{"formula": "monoclinic HfO2", "sg": "P2_1/c", "case": "Li on the Hf site (Li_Hf), spin magnetic moments of 3 and 2 μB in charge states +2 and +1, respectively", "xc": "r2SCAN meta-GGA", "remark": "the same atoms are lower as another defect; the spin is unsure; one charge would lose its carrier to a band; depends on the cell's size; from an extrapolated curve; such values missed their lab check", "E_rel (q = +2, from the q = +1 geometry) [eV]": 0.34, "Huang–Rhys S of the final charge state +2 after a vertical transition at the geometry of charge state +1": 5.9}